Simulation summary

Task: estimate the a collision-limit estimate on ωB97M(2)//PBE0-D3(BJ) result for the gas-phase reaction SF5 → SF4 + F (remark: not checked against measurements).
Answer: common logarithm of an upper bound on the high-pressure-limit rate constant in s⁻¹ at 200 °C 0.5, common logarithm of an upper bound on the high-pressure-limit rate constant in s⁻¹ at 300 °C 3.4 and common logarithm of an upper bound on the high-pressure-limit rate constant in s⁻¹ at 400 °C 5.5

Task: estimate the a collision-limit estimate on PBE0-D3(BJ) result for the gas-phase reaction TeMe(SMe) → TeMe + SMe (remark: not checked against measurements; spin-orbit coupling is treated only roughly).
Answer: common logarithm of an upper bound on the high-pressure-limit rate constant in s⁻¹ at 200 °C -5.8, common logarithm of an upper bound on the high-pressure-limit rate constant in s⁻¹ at 300 °C -1.7 and common logarithm of an upper bound on the high-pressure-limit rate constant in s⁻¹ at 400 °C 1.1

Task: estimate the a collision-limit estimate on PBE0-D3(BJ) result for the gas-phase reaction GeMe3(NHMe) → GeMe3 + NHMe (remark: not checked against measurements).
Answer: common logarithm of an upper bound on the high-pressure-limit rate constant in s⁻¹ at 200 °C -17.1, common logarithm of an upper bound on the high-pressure-limit rate constant in s⁻¹ at 300 °C -10.9 and common logarithm of an upper bound on the high-pressure-limit rate constant in s⁻¹ at 400 °C -6.5

Task: estimate the a collision-limit estimate on r2SCAN-D4//PBE0-D3(BJ) result for the gas-phase reaction CdMe2 → CdMe + Me (remark: not checked against measurements).
Answer: common logarithm of an upper bound on the high-pressure-limit rate constant in s⁻¹ at 200 °C -8.2, common logarithm of an upper bound on the high-pressure-limit rate constant in s⁻¹ at 300 °C -3.6 and common logarithm of an upper bound on the high-pressure-limit rate constant in s⁻¹ at 400 °C -0.4

Task: estimate the a collision-limit estimate on ωB97M-V//PBE0-D3(BJ) result for the gas-phase reaction AlMe2(vinyl) → AlMe2 + vinyl (remark: not checked against measurements).
Answer: common logarithm of an upper bound on the high-pressure-limit rate constant in s⁻¹ at 200 °C -24.7, common logarithm of an upper bound on the high-pressure-limit rate constant in s⁻¹ at 300 °C -17.2 and common logarithm of an upper bound on the high-pressure-limit rate constant in s⁻¹ at 400 °C -11.9

Task: estimate the a collision-limit estimate on CCSD(T)//PBE0-D3(BJ) result for the gas-phase reaction Cu(hfac)(PH3) → Cu(hfac) + PH3 (hfac: hexafluoroacetylacetonato) (remark: not checked against measurements).
Answer: common logarithm of an upper bound on the high-pressure-limit rate constant in s⁻¹ at 200 °C 0.4, common logarithm of an upper bound on the high-pressure-limit rate constant in s⁻¹ at 300 °C 3.2 and common logarithm of an upper bound on the high-pressure-limit rate constant in s⁻¹ at 400 °C 5.2

Task: estimate the a collision-limit estimate on CCSD(T)//PBE0-D3(BJ) result for the gas-phase reaction Cr(C2Me2)(CO)5 → Cr(C2Me2)(CO)4 + CO (C2Me2: 2-butyne) (remark: not checked against measurements; the program warned about an electronic state).
Answer: common logarithm of an upper bound on the high-pressure-limit rate constant in s⁻¹ at 200 °C 10.6, common logarithm of an upper bound on the high-pressure-limit rate constant in s⁻¹ at 300 °C 11.8 and common logarithm of an upper bound on the high-pressure-limit rate constant in s⁻¹ at 400 °C 12.6

Q: What does a collision-limit estimate on ωB97M(2)//PBE0-D3(BJ) give for the gas-phase reaction [Hf(SH)4]2 → 2 Hf(SH)4 (remark: not checked against measurements)?
A: The common logarithm of an upper bound on the high-pressure-limit rate constant in s⁻¹ at 200 °C is 4.2, the common logarithm of an upper bound on the high-pressure-limit rate constant in s⁻¹ at 300 °C is 7.1 and the common logarithm of an upper bound on the high-pressure-limit rate constant in s⁻¹ at 400 °C is 9.0.

Task: estimate the a collision-limit estimate on ωB97M(2)//PBE0-D3(BJ) result for the gas-phase reaction ZrCl3(acac) → ZrCl3 + acac (acac: acetylacetonato) (remark: not checked against measurements).
Answer: common logarithm of an upper bound on the high-pressure-limit rate constant in s⁻¹ at 200 °C -35.1, common logarithm of an upper bound on the high-pressure-limit rate constant in s⁻¹ at 300 °C -25.5 and common logarithm of an upper bound on the high-pressure-limit rate constant in s⁻¹ at 400 °C -18.7

Q: What does a collision-limit estimate on ωB97M(2)//PBE0-D3(BJ) give for the gas-phase reaction SiH3(NHtBu) → SiH3 + NHtBu (remark: not checked against measurements)?
A: The common logarithm of an upper bound on the high-pressure-limit rate constant in s⁻¹ at 200 °C is -26.2, the common logarithm of an upper bound on the high-pressure-limit rate constant in s⁻¹ at 300 °C is -18.3 and the common logarithm of an upper bound on the high-pressure-limit rate constant in s⁻¹ at 400 °C is -12.8.

Task: estimate the a collision-limit estimate on ωB97M(2)//PBE0-D3(BJ) result for the gas-phase reaction TiF3(OH) → TiF3 + OH (remark: not checked against measurements).
Answer: common logarithm of an upper bound on the high-pressure-limit rate constant in s⁻¹ at 200 °C -31.9, common logarithm of an upper bound on the high-pressure-limit rate constant in s⁻¹ at 300 °C -23.4 and common logarithm of an upper bound on the high-pressure-limit rate constant in s⁻¹ at 400 °C -17.4

Task: estimate the a collision-limit estimate on PBE0-D3(BJ) result for the gas-phase reaction SrF2 → SrF + F (remark: not checked against measurements).
Answer: common logarithm of an upper bound on the high-pressure-limit rate constant in s⁻¹ at 200 °C -45.3, common logarithm of an upper bound on the high-pressure-limit rate constant in s⁻¹ at 300 °C -34.7 and common logarithm of an upper bound on the high-pressure-limit rate constant in s⁻¹ at 400 °C -27.1

Q: What does a collision-limit estimate on r2SCAN-D4//PBE0-D3(BJ) give for the gas-phase reaction Ca(allyl)2 → Ca(allyl) + allyl (remark: not checked against measurements)?
A: The common logarithm of an upper bound on the high-pressure-limit rate constant in s⁻¹ at 200 °C is -7.5, the common logarithm of an upper bound on the high-pressure-limit rate constant in s⁻¹ at 300 °C is -2.9 and the common logarithm of an upper bound on the high-pressure-limit rate constant in s⁻¹ at 400 °C is 0.4.

Task: estimate the a collision-limit estimate on ωB97M(2)//PBE0-D3(BJ) result for the gas-phase reaction SiCl3(OMe) → SiCl3 + OMe (remark: not checked against measurements).
Answer: common logarithm of an upper bound on the high-pressure-limit rate constant in s⁻¹ at 200 °C -35.6, common logarithm of an upper bound on the high-pressure-limit rate constant in s⁻¹ at 300 °C -26.1 and common logarithm of an upper bound on the high-pressure-limit rate constant in s⁻¹ at 400 °C -19.4

Q: What does a collision-limit estimate on ωB97M-V//PBE0-D3(BJ) give for the gas-phase reaction Sc(OtBu)3 → Sc(OtBu)2 + OtBu (remark: not checked against measurements)?
A: The common logarithm of an upper bound on the high-pressure-limit rate constant in s⁻¹ at 200 °C is -34.4, the common logarithm of an upper bound on the high-pressure-limit rate constant in s⁻¹ at 300 °C is -25.1 and the common logarithm of an upper bound on the high-pressure-limit rate constant in s⁻¹ at 400 °C is -18.6.

Task: estimate the a collision-limit estimate on r2SCAN-D4//PBE0-D3(BJ) result for the gas-phase reaction La(iPrCp)3 → La(iPrCp)2 + iPrCp (remark: not checked against measurements).
Answer: common logarithm of an upper bound on the high-pressure-limit rate constant in s⁻¹ at 200 °C -22.5, common logarithm of an upper bound on the high-pressure-limit rate constant in s⁻¹ at 300 °C -14.8 and common logarithm of an upper bound on the high-pressure-limit rate constant in s⁻¹ at 400 °C -9.4